DFT-HSE06 predicts that Sc3CuGaAl2Ge2 (Amm2) has a computed band gap of 0.00 eV.
DFT-HSE06 gives AlB2-type ZrB2 (P6/mmm) (+4.5% shear strain between [0001] and [1-100]) a computed band gap of 0.00 eV.